First-principles data

Crystal; Space group; Case; Theory; Remark; Result; measured
WGeSi; I4mm; (110) surface plane, 11.6 Å slab; RPBE; doubtful: it includes the strain energy of another functional's geometry; surface energy 1.84 J/m²; -
SrAuSi3; I4mm; (100) surface, 8.8 Å film; DFT-r2SCAN; -; "mean distance to the nearest neighbour 2.602 Å; distance between the film's outermost nuclei 6.836 Å; shortest distance between two atoms 2.419 Å"; -
TaAs; I41md; (100) surface plane, 6.9 Å slab; DFT-PBE; -; surface energy 2.17 J/m²; -
ZrCuSi2; P4/nmm; (100) surface plane, 3.7 Å slab; AM05; -; work function 4.38 eV; -
MnVN2; R-3m; (11-20) surface plane, 7.2 Å slab; revPBE; -; work function 3.77 eV; -
rock-salt BaTe; Fm-3m; (110) surface, 4.9 Å film; DFT-PBE; -; ionization potential 4.24 eV; BaTe (cubic, Fm-3m): ionisation energy = 4.8 eV (298 K, photoelectric threshold)
AgGaAsBr; Cc; -; optB88-vdW; doubtful; density of states within about 0.2 eV of the Fermi level 0.012 states/eV per atom; -
ZrSnTe10; -; sheet; DFT-PBE; -; formation energy -0.21 eV per atom; -
Zn7Ag; P-6m2; -; PET-OMAD-S (machine-learned potential); -; volume 14.1 Å³ per atom; -
Ba2SrSc2S6; I4mm; -; DFT-PBEsol; -; hole mass (harmonic mean over directions) 0.592 m_e; -
TiGeSb; P4/nmm; (100) surface plane, 5.5 Å slab; DFT-PBEsol; -; "mean distance to the nearest neighbour 2.713 Å; distance between the film's outermost nuclei 3.768 Å; shortest distance between two atoms 2.628 Å"; -
monoclinic ZrO2; P21/c; (001) surface plane, 5.3 Å slab; CHGNet 0.3.0 (machine-learned potential); -; surface energy 0.83 J/m²; ZrO2 (monoclinic, P21/c): mean surface energy = 3.4 J/m² (surface enthalpy, anhydrous surface, averaged over facets, calorimetry on nanoparticles)